[RPBE//rev-vdW-DF2] the reaction CH3* → CH2* + H* on Si-terminated IrSi(011) (axes b < a < c) precovered with 8.9 CH3 per nm², 1.57 nm² cell (remark: the layer has a lower arrangement that the search missed): activation barrier from the adsorbed reactant = 0.44 eV, reverse activation barrier from the separately adsorbed products = 0.98 eV, energy of the transition state less that on the clean surface, both relative to the gas = 0.99 eV
[BEEF-vdW on rescaled rev-vdW-DF2 geometries] H diffusion into the Si-terminated PtSi(011) surface, axis order b < a < c, weakest-bound atom of the adsorbed H layer, 10.1 nm⁻² or 8 per cell, with the others on the surface, most stable site (depth ≤ 2.37 Å) to most stable site (depth 2.37–4.73 Å) (remark: not checked against measurements): overall barrier (without zero-point energy) = 0.40 eV
[RPBE//rev-vdW-DF2] reaction Mo(cyclo[CCHCHCHCH])(Cp)* → Mo(Cp)* + cyclo[CCHCHCHCH]* on Mo/Si-terminated tetragonal MoSi2(110) (remark: an adsorbate's ring lies on the surface, and has nearly left its metal; the saddle has no imaginary mode on a rigid slab): activation barrier from the adsorbed reactant = 0.85 eV
[HSE06 ΔSCF on r2SCAN+rVV10 geometries] α-cristobalite SiO2(101) with 4.9 single silanols per nm², N atom (in C4H12NO3Si; bonded to 2 C and Si; accepting an H bond from O) of the adsorbed product of the step O-SiMe2(NMe2)* + O3 → O-SiMe(NMe2)(OOOMe)* (earlier: SiMe2(NMe2)2 binds at O-H and loses NMe2 as HNMe2), coverage 0.61 per nm² (remark: its lab check passed, but had no case like this; the product may have lower forms): core-level N 1s binding energy (from the vacuum level of the adsorbate-free surface, calibrated to one measured line) = 404.56 eV
[transition-state theory on RPBE with r2SCAN+rVV10's prefactor] isolated Bi adatom at the A step of stepped Cu(111) (square microfacet) (remark: the same calculation in r2SCAN+rVV10 missed its lab check on barriers; the prefactor is assumed, and may be tenfold off; only a scale, as the barrier is under 3 kT): rate per path of descending the step by exchange (400 °C) = 5.5e+10 s⁻¹
[r2SCAN+rVV10] bare (010) β-Ga2O3, surface Ga atom (bonded to H and 3 O; 0.1 Å above the adsorbate-free surface's top heavy atom) beside reacted GeH4 (split into GeH3 (on O) and H (on Ga)), surface concentration Γ = 0.73 nm⁻² (remark: the surface is metastable, as it has a lower form; other products may be lower): bond length Ga-H = 1.53 Å, shortest bond length Ga-O = 1.86 Å, longest bond length Ga-O = 1.93 Å
[DFT-r2SCAN] molybdenum monocarbide (MoC) (space group #187), vacancy-mediated Cr diffusion, occupying the Mo lattice site, associated with a missing Mo atom (remark: not checked against measurements): solute-vacancy binding energy (positive if they attract) = 0.06 eV
[DFT-PBEsol] Ru (space group Fm-3m), in compression along [110], other stresses relaxed (remark: the structure may change to another form before the highest stress; past the first instability in r2SCAN): true compressive stress (at 28% compressive strain) = 325.1 GPa, true compressive stress (at 30% compressive strain) = 395.1 GPa